Ge–Ge bond scission in the Ge model cluster GeH₂(GeH₃)–GeH₃ by F⁻(aq), 4 additional explicit water molecules, 1 M etchant, direct pathway without adduct formation by LC-ωPBE-D3(BJ)/SMD//B3LYP-D4 (remark: this method missed its lab check) => ΔG_RC relative to isolated reactants (T = 25 °C) 18.8 kJ/mol, ΔG_INT1 vs. separate reactants (broken bond, new group on the central atom, 25 °C) 154.2 kJ/mol, free energy of intermediate 2, with the bond cleaved and a new group on the centre, relative to the isolated reactants at 25 °C 154.5 kJ/mol, ΔG(separated reactants → H-transfer TS3) at 25 °C 166.6 kJ/mol, Gibbs energy ΔG of the post-reactive complex relative to the reactants at infinite separation (25 °C) 58.4 kJ/mol